Computed values

DFT-r2SCAN predicts that h-ZrRuP (space group P-62m) has a magnetic moment per atom of 0.00 μB/atom.
DFT (LDA) predicts that Nb$_3$AlB$_5$ (space group P$\bar{6}$2m, No. 189) has a density ρ of 6.62 g/cm³ and a density of states at the Fermi energy of 0.37 per eV per atom.
r2SCAN+rVV10 gives Cs$_3$RbKI$_5$ (space group R3m, No. 160) an atomic volume of 52.0 Å³/atom.
DFT-HSE06 predicts that NaSbSe$_2$ (space group Fd$\bar{3}$m, No. 227) has a theoretical VBM–CBM gap of 1.50 eV. In the lab, NaSbSe2 (Fm-3m) shows a band gap of 1.3 eV (298 K, approximate).
DFT-r2SCAN predicts that RbAl3P6O20 (space group C2221) has a theoretical minimum direct energy gap of 6.39 eV.
DFT-r2SCAN gives Ca$_3$IrPt$_2$Sn$_3$ (space group P$\bar{6}$2m, No. 189) a density ρ of 8.93 g/cm³, a cohesive energy (E$_{coh}$) of 4.70 eV/atom and a density of states at the Fermi energy of 0.405 per eV per atom.
rev-vdW-DF2 gives Hf2SeBr5 (space group Cm) a density ρ of 5.87 g/cm³, an energy relative to competing phases of 77 meV atom⁻¹ and a density of states at the Fermi energy of 0.17 per eV per atom.
linear response in PBEsol predicts that TaNb$_3$ (space group Fm$\bar{3}$m, No. 225) has a λ$_e$-ph of 1.17.